Simulation summary

gaseous TiOF, name: fluorooxotitanium | ωB97M-V//ωB97X-D3(BJ) (remark: a ground state's spin is unsure) | Ti-centred 4s character of the orbital holding the additional electron in the structurally relaxed anion: 62 % | Ti-centred 3d character of the orbital holding the additional electron in the structurally relaxed anion: 14 % | share of the attached electron's orbital in the relaxed anion not accounted for by the isolated atoms' occupied shells: 20 % | r.m.s. radius of the attached electron's orbital in the geometry-optimised anion: 2.2 Å
gaseous Ti(NEtMe), name: (ethylmethylamido)titanium | ωB97M-V//ωB97X-D3(BJ) | Ti-centred 4s character of the orbital holding the additional electron in the structurally relaxed anion: 77 % | Ti-centred 3d character of the orbital holding the additional electron in the structurally relaxed anion: 5 % | share of the attached electron's orbital in the relaxed anion not accounted for by the isolated atoms' occupied shells: 17 % | r.m.s. radius of the attached electron's orbital in the geometry-optimised anion: 2.7 Å